First-principles data

monoclinic Ga₇BN₈ in Cm | r²SCAN | first moment of the normalized gallium partial phonon density of states: 248 cm^-1 | first moment of the normalized boron partial phonon density of states: 591 cm^-1 | first moment of the normalized nitrogen partial phonon density of states: 611 cm^-1
GdMnGe2O7 in Cmme | r2SCAN+U | first moment of the normalized gadolinium partial phonon density of states: 144 cm^-1 | first moment of the normalized manganese partial phonon density of states: 269 cm^-1 | first moment of the normalized germanium partial phonon density of states: 289 cm^-1 | first moment of the normalized oxygen partial phonon density of states: 474 cm^-1
tetragonal Mn₇SiO₁₂ in I4₁/acd | r2SCAN+U | first moment of the normalized manganese partial phonon density of states: 257 cm^-1 | first moment of the normalized silicon partial phonon density of states: 595 cm^-1 | first moment of the normalized oxygen partial phonon density of states: 447 cm^-1
tetragonal Sc₄TiN₅ in I4/mmm | r²SCAN | first moment of the normalized scandium partial phonon density of states: 296 cm^-1 | first moment of the normalized titanium partial phonon density of states: 228 cm^-1 | first moment of the normalized nitrogen partial phonon density of states: 491 cm^-1
MgHfNi2Bi2 in I-42d | r²SCAN | phonon band centre: 151 cm^-1 | first-moment Debye temperature: 290 K | largest gap in the phonon spectrum: 27 cm^-1 | ZPE: 28.1 meV/atom | gravimetric heat capacity at constant volume (298 K): 0.193 J/(g K)
alpha-copper(II) orthovanadate | r²SCAN | first moment of the normalized copper partial phonon density of states: 196 cm^-1 | first moment of the normalized vanadium partial phonon density of states: 398 cm^-1 | first moment of the normalized oxygen partial phonon density of states: 444 cm^-1
BiGa2RuO8 in Cmmm | r²SCAN | first moment of the normalized bismuth partial phonon density of states: 151 cm^-1 | first moment of the normalized gallium partial phonon density of states: 212 cm^-1 | first moment of the normalized ruthenium partial phonon density of states: 284 cm^-1 | first moment of the normalized oxygen partial phonon density of states: 453 cm^-1
rhombohedral ScIr₃Si₇ in R3̄c | r²SCAN | phonon band centre: 261 cm^-1 | first-moment Debye temperature: 501 K | largest gap in the phonon spectrum: 47 cm^-1 | ZPE: 48.6 meV/atom | gravimetric heat capacity at constant volume (298 K): 0.289 J/(g K)